Computed values

| Formula | Case | Theory | Remark | Result |
|---|---|---|---|---|
| the reaction C2H5* → CH3CH* + H* on Al/Cu-terminated η2-CuAl(001) (axes b < c < a) | - | RPBE//rev-vdW-DF2 | not checked against measurements | reaction energy (each species adsorbed separately) 0.64 eV |
| reaction Hf(MeCp)2(CH3)* → Hf(MeCp)2* + CH3* on Hf/N-terminated HfN(100) | - | RPBE//rev-vdW-DF2 | this method puts whole depositions too far uphill | reaction energy (each species adsorbed separately) -0.60 eV |
| chlorine transfer from cyclo[CH(SiCl2)CHCHCHCH]* to the mixed Si–Ti-terminated C54-TiSi2(131) surface (axes a < b < c), giving cyclo[CH(SiCl)CHCHCHCH]* + Cl* | - | r²SCAN+rVV10//rev-vdW-DF2 | not checked against measurements | reaction energy (each species adsorbed separately) -0.50 eV |
| clean Si(001)-2×1 with −1.5% in-plane biaxial strain | reaction Ga (adatom) + Si (top layer) → Ga (top layer) + Si (adatom) (an adatom's exchange into the top layer), 2.29 nm² supercell | RPBE//r²SCAN+rVV10 | not checked against measurements | reaction energy 0.72 eV |
| splitting of chemisorbed AlI3 into adsorbed AlI2 and an iodine adatom on Al-terminated Ni2Al3(10-11) | - | r²SCAN+rVV10//rev-vdW-DF2 | this method puts whole depositions too far uphill | reaction energy (each species adsorbed separately) -0.03 eV |
| the reaction SiF2I2* → SiFI2* + F* on Co/Si-terminated CoSi2(110) | - | rev-vdW-DF2 | not checked against measurements | reaction energy (each species adsorbed separately) -0.82 eV |
| reaction Ni(CH3N(CH3)CH2CHN(CH3)CH3)Cl2* → NiCl2* + CH3N(CH3)CH2CHN(CH3)CH3* on Ni/Si-terminated NiSi(010) (axes b < a < c) | - | r²SCAN+rVV10//rev-vdW-DF2 | this method puts whole depositions too far uphill | reaction energy (each species adsorbed separately) -1.09 eV |
| the reaction Ru(dmbd)(CO)3* + O* → Ru(CH3C(CH)C(CH2)CH3)(CO)3* + OH* on Ru(10-15) | dmbd: 2,3-dimethylbutadiene | RPBE//rev-vdW-DF2 | this method puts whole depositions too far uphill | reaction energy (each species adsorbed separately) -0.55 eV |
| Si(CH3)2(OC(CF3)(CHC(CF3)(O)))* → Si(CH3)(OC(CF3)(CHC(CF3)(O)))* + CH3* on the Cu(111) surface | - | optB88-vdW//rev-vdW-DF2 | not checked against measurements | reaction energy (each species adsorbed separately) 0.87 eV |
| ALD surface step MoF6* + B* → MoF5* + BF* on Mo(110) with 23.2 nm⁻² of preadsorbed B | supercell area of 1.12 nm² | RPBE//rev-vdW-DF2 | this method puts whole depositions too far uphill; a ligand has nearly left the adsorbed molecule | reaction energy (each species adsorbed separately) -1.14 eV |
| splitting of Rh(CH2CHCH2)2* into co-products Rh(CH2CHCH2)* and CH2CHCH2* on the (100) face of rhodium | - | rev-vdW-DF2 | this method puts whole depositions too far uphill | reaction energy (each species adsorbed separately) -0.07 eV |
| amorphous CaMgSi2O6 | reaction Mg-O + HF → Mg-F + H-O of one molecule with one Mg-O bond, at one 1.97 Å bond picked as typical, with the attacked Mg bonded to 4 O, and the leaving O to 1 Si and 2 Mg at angles of 112° and 125° to the bond | PBE0-D3(BJ) on r²SCAN+rVV10 geometries | the same calculation in r2SCAN+rVV10 missed its lab check on reaction energies; a learned potential made the glass; other bonds change too; the search is unsure in glasses with a metal; the molecule falls apart with no barrier; the attacked bond doesn't fully break | reaction energy (from the free gas and the empty glass, negative if favourable) -0.25 eV |
| otherwise H-terminated Ge(110) | reaction Cl* + H* → HCl(g) (recombinative desorption) at two top atoms that face each other across a trough (Ge-Cl and Ge-H), 1.36 nm² supercell | HSE06-D3(BJ)//r²SCAN+rVV10 | not checked against measurements | reaction energy (to the separated products) 2.46 eV |
| reaction Al(CH3)* + H* → Al* + CH4* on Al-terminated D023-ZrAl3(110) | - | RPBE//rev-vdW-DF2 | this method puts whole depositions too far uphill | reaction energy (each species adsorbed separately) -0.13 eV |
| Si2H6* → SiH3SiH2* + H* on Si-terminated HfSi(210) (b < c < a) | - | rev-vdW-DF2 | not checked against measurements; an adsorbate has partly split | reaction energy (each species adsorbed separately) -0.22 eV |
| β-Si3N4(0001) with respective NH2 and NH surface densities of 6.0 and 6.0 nm⁻² | reaction N-H* + N-ZnEt* → (N)2Zn* + C2H6 (later ligand exchange; following N-H* + ZnEt2 → N-ZnEt* + C2H6; the grafted Zn is bonded to one N and one NH2 of the surface), cell area 1.50 nm² | HSE06-D3(BJ)//r²SCAN+rVV10 | not checked against measurements; may be largely strain | reaction energy (to the separated products) 0.80 eV; reaction energy (to the adsorbed products, before desorption) 0.58 eV; desorption energy of the gaseous product 0.21 eV |
| splitting of chemisorbed SiFI2 into adsorbed SiFI and an iodine adatom on Si-terminated Mo5Si3(110) | - | optB88-vdW//rev-vdW-DF2 | not checked against measurements | reaction energy (each species adsorbed separately) -0.99 eV |
| Ir(100) surface reaction Ir(cod)* + O* → Ir* + cyclo[CH(O)CH2CH2CHCHCH2CH2CH]* | cod: 1,5-cyclooctadiene | rev-vdW-DF2 | this method puts whole depositions too far uphill | reaction energy (each species adsorbed separately) 1.00 eV |
| bare (110) facet of InAs | etch step (*AsH)(*Cl)InCl2 → the surface without it + InCl3(g) (InCl3 leaving; once the site has reacted with 3 HCl), 1.57 nm² supercell | rev-vdW-DF2//r²SCAN+rVV10 | not checked against measurements; it's only for a move to another site | reaction energy (to the adsorbed products, before desorption) 0.00 eV |
| surface reaction CHCHCHCHCO(ads) + O(ads) → CCHCHCHCO(ads) + OH(ads) on Pt(111) | - | r²SCAN+rVV10//rev-vdW-DF2 | not checked against measurements | reaction energy (each species adsorbed separately) -0.04 eV |
| amorphous MgSiO3 | reaction Si-O + HBr → Si-Br + H-O of one molecule with one Si-O bond, at one 1.61 Å bond picked as typical, with the attacked Si bonded to 4 O, and the leaving O to 1 Si and 2 Mg at angles of 112° and 125° to the bond | PBE0-D3(BJ) on r²SCAN+rVV10 geometries | the same calculation in r2SCAN+rVV10 missed its lab check on reaction energies; a learned potential made the glass; other bonds change too; the search is unsure in glasses with a metal; the molecule splits at another bond first; counted from a lower form of the glass | reaction energy (from the free gas and the empty glass, negative if favourable) 1.04 eV |
| Si0.5Ge0.5(100)-(2×1) with its dimer atoms each bearing one F | etch step (*GeF)(*Si)2SiF + F(g) → (*GeF)(*Si)SiF2 + *Si• (F• breaking the Si-Si back bond), one Si whose initial neighbour distances are F 1.59, Si 2.35, Si 2.36, Ge 2.47 Å, in a 1.22 nm² cell | HSE06-D3(BJ)//r²SCAN+rVV10 | not checked against measurements; its electronic state is in doubt; one random arrangement of the alloy | reaction energy (from the separated reactants to the product) -3.38 eV; reaction energy (from the separated reactants to the product, at the best site found) -3.53 eV |
| SiBr3N(CH3)2* ⟶ SiBr2N(CH3)2* + Br* on the Si-terminated ZrSi2(021) surface (c < a < b) | - | r²SCAN+rVV10//rev-vdW-DF2 | not checked against measurements | reaction energy (each species adsorbed separately) -1.71 eV |
| the reaction Al(acac)Cl2* → Al(acac)Cl* + Cl* on Al-terminated NiAl(100) | acac: acetylacetonate | r²SCAN+rVV10//rev-vdW-DF2 | this method puts whole depositions too far uphill; an adsorbate has partly split | reaction energy (each species adsorbed separately) -0.23 eV |
| Ta(110) with 0.8 F/nm² on the terrace | etch step *TaF4 + *F → TaF5(g) (the Ta is an adatom, and takes F from the terrace), 1.23 nm² supercell | RPBE//r²SCAN+rVV10 | not checked against measurements; other bonds change too | reaction energy (to the separated products) 1.55 eV; reaction energy (to the adsorbed products, before desorption) 0.47 eV; desorption energy of the gaseous product 1.09 eV; desorption energy of the gaseous product (from its lowest adsorbed form found) 0.06 eV |
| the reaction AlHCl* → AlH* + Cl* on Al/Ru-terminated RuAl(110) | - | r²SCAN+rVV10//rev-vdW-DF2 | this method puts whole depositions too far uphill; the slab's lower magnetic state isn't used | reaction energy (each species adsorbed separately) 0.70 eV |
| reaction CH3C(O)CHC(CH2)O* → CH3C(O)CHCCH2* + O* on Si-terminated IrSi(011) (axes b < a < c) precovered with 2.5 OH per nm² | supercell area of 1.57 nm² | rev-vdW-DF2 | not checked against measurements | reaction energy (each species adsorbed separately) 0.73 eV |
| CH3N(CH)CH3(ads) → N(CH3)2(ads) + CH(ads) on Al/Cu-terminated θ CuAl2(101) | - | optB88-vdW//rev-vdW-DF2 | not checked against measurements | reaction energy (each species adsorbed separately) -0.61 eV |
| step cyclo[C(CH3)(SiCl3)CHCHCHCH]* → (MeCp)* + SiCl3* on scandium/silicon-terminated ScSi(010) (axes c < a < b) | - | RPBE//rev-vdW-DF2 | not checked against measurements | reaction energy (each species adsorbed separately) -3.06 eV |
| Mo(NH2)I4* dissociation to Mo(NH)I4* and H* on the Mo/N termination of β-Mo2N(001) | - | optB88-vdW//rev-vdW-DF2 | this method puts whole depositions too far uphill; close to its periodic image, so may depend on the cell's size; a pose with a barely broken bond is lower | reaction energy (each species adsorbed separately) 0.31 eV |
| amorphous SiO_x network with stoichiometry x = 1.75 (represented by Si40O70) | reaction Si-Si + HBr → Si-Br + H-Si of one molecule with one Si-Si bond, avg. over 3 typical bond sites | PBE0-D3(BJ) on r²SCAN+rVV10 geometries | the same calculation in r2SCAN+rVV10 missed its lab check on reaction energies; the glass is a bond-switching model; many such bonds gave no path | reaction energy (from the free gas and the empty glass, negative if favourable) 1.19 eV |
| the reaction CH3NC(CH3)O* + O* → CH3C(O)NCH2* + OH* on Co(0001) | - | r²SCAN+rVV10//rev-vdW-DF2 | not checked against measurements | reaction energy (each species adsorbed separately) 0.33 eV |